First-principles data

[r²SCAN] VCrBeB₂ [P4₂/mnm, No. 136]: maximum atomic magnetic moment μ_max = 1.49 μB, net magnetization = 0.63 T, unsigned degree of spin polarisation at E_F = 33 %, energy by which FM order is favored over the best competing order = 48 meV per magnetic atom
[GGA-PBE] GdPd₂Ge₂ [I4/mmm, No. 139]: maximum atomic magnetic moment μ_max = 6.99 μB, net magnetization = 0.00 T, unsigned degree of spin polarisation at E_F = 0.0 %, energy by which FM order is favored over the best competing order = -5 meV per magnetic atom
[r²SCAN+U] Ba₃Ni₂O₄(PO₄)₂ [C2/m, No. 12] (remark: the magnetic order is undecided): maximum atomic magnetic moment μ_max = 0.88 μB, net magnetization = 0.00 T, unsigned degree of spin polarisation at E_F = 81 %, energy by which FM order is favored over the best competing order = 4 meV per magnetic atom
[r²SCAN] τ-boride Ti₃Co₂₀B₆: maximum atomic magnetic moment μ_max = 1.52 μB, net magnetization = 0.96 T, unsigned degree of spin polarisation at E_F = 24 %, energy by which FM order is favored over the best competing order = 62 meV per magnetic atom; vs experiment: Ti3Co20B6 (phase not stated): saturation moment per atom = 0.469 μB (4.2 K, at 1.8 T)
[r²SCAN+U] Y2NiRuO6 [P21/c]: maximum atomic magnetic moment μ_max = 1.64 μB, net magnetization = 0.00 T, energy by which FM order is favored over the best competing order = -94 meV per magnetic atom
[r²SCAN] AgFeSe₂ [Pna2₁, No. 33]: maximum atomic magnetic moment μ_max = 3.45 μB, net magnetization = 0.00 T, energy by which FM order is favored over the best competing order = -454 meV per magnetic atom
[r²SCAN] G-phase Sc₆Co₁₆Si₇: maximum atomic magnetic moment μ_max = 1.23 μB, net magnetization = 0.00 T, unsigned degree of spin polarisation at E_F = 0.0 %, energy by which FM order is favored over the best competing order = -17 meV per magnetic atom
[r²SCAN] inverse Heusler Fe₂RhSi: maximum atomic magnetic moment μ_max = 3.02 μB, net magnetization = 1.24 T, unsigned degree of spin polarisation at E_F = 32 %, energy by which FM order is favored over the best competing order = 163 meV per magnetic atom
[r²SCAN] Rb₂MnTe₂ [Ibam, No. 72]: maximum atomic magnetic moment μ_max = 4.33 μB, net magnetization = 0.00 T, energy by which FM order is favored over the best competing order = -103 meV per magnetic atom
[r²SCAN+U] MnOF2 [C2/c]: maximum atomic magnetic moment μ_max = 2.96 μB, net magnetization = 0.79 T, unsigned degree of spin polarisation at E_F = 100 %, energy by which FM order is favored over the best competing order = 105.9 meV per magnetic atom
[r²SCAN+U+rVV10] NaVF3 [Pnma]: maximum atomic magnetic moment μ_max = 2.26 μB, net magnetization = 0.00 T, energy by which FM order is favored over the best competing order = -4 meV per magnetic atom
[r²SCAN] Li₄IrN₂ [Immm, No. 71]: maximum atomic magnetic moment μ_max = 0.07 μB, net magnetization = 0.02 T, unsigned degree of spin polarisation at E_F = 1 %, energy by which FM order is favored over the best competing order = 1 meV per magnetic atom
[r²SCAN+U] Cr₂Nb₄O₁₃ [C2/m, No. 12] (remark: the magnetic order is undecided): maximum atomic magnetic moment μ_max = 2.41 μB, energy by which FM order is favored over the best competing order = 0.0 meV per magnetic atom
[r²SCAN] NaCuOF [Pmmm, No. 47]: maximum atomic magnetic moment μ_max = 0.45 μB, net magnetization = 0.00 T, unsigned degree of spin polarisation at E_F = 0.0 %, energy by which FM order is favored over the best competing order = -24 meV per magnetic atom
[r²SCAN] Li5Ni3O8 [P-1] (remark: the magnetic order is undecided): maximum atomic magnetic moment μ_max = 1.25 μB, net magnetization = 0.06 T, unsigned degree of spin polarisation at E_F = 43 %, energy by which FM order is favored over the best competing order = -2 meV per magnetic atom
[r²SCAN+U] Tl2NiMnO6 [R-3]: maximum atomic magnetic moment μ_max = 2.76 μB, net magnetization = 0.53 T
[r²SCAN] ZrFe4Ga4Al4 [I4/mmm]: maximum atomic magnetic moment μ_max = 2.01 μB, net magnetization = 0.44 T, unsigned degree of spin polarisation at E_F = 5 %, energy by which FM order is favored over the best competing order = 19 meV per magnetic atom
[r²SCAN+U] Mn₅O₄F₂ [P4̄m2, No. 115]: maximum atomic magnetic moment μ_max = 4.05 μB, net magnetization = 0.00 T, energy by which FM order is favored over the best competing order = -144.2 meV per magnetic atom
[r²SCAN] U₂TiO₆ [P2/c, No. 13] (remark: the magnetic order is undecided): maximum atomic magnetic moment μ_max = 1.67 μB, energy by which FM order is favored over the best competing order = 1 meV per magnetic atom
[r²SCAN+rVV10] KTiS₂ [R3̄m, No. 166] (remark: the magnetic order is undecided): maximum atomic magnetic moment μ_max = 0.77 μB, net magnetization = 0.00 T, unsigned degree of spin polarisation at E_F = 0.0 %, energy by which FM order is favored over the best competing order = -1.5 meV per magnetic atom
[r²SCAN+rVV10] LiVF3 [Pnc2]: maximum atomic magnetic moment μ_max = 2.16 μB, net magnetization = 0.00 T, energy by which FM order is favored over the best competing order = -98 meV per magnetic atom
[r²SCAN+rVV10] Eu₂TeBr₂ [P3̄m1, No. 164]: maximum atomic magnetic moment μ_max = 6.88 μB, net magnetization = 0.95 T, energy by which FM order is favored over the best competing order = 1 meV per magnetic atom
[r²SCAN] La₂Sm₃CuBi₃ [P6₃/mcm, No. 193] (remark: 4f moments left out; the magnetic order is undecided): maximum atomic magnetic moment μ_max = 0.09 μB, net magnetization = 0.04 T, unsigned degree of spin polarisation at E_F = 3 %, energy by which FM order is favored over the best competing order = 2 meV per magnetic atom
[r²SCAN+U] Mg₂NiIrO₆ [R3, No. 146]: maximum atomic magnetic moment μ_max = 1.53 μB, net magnetization = 0.11 T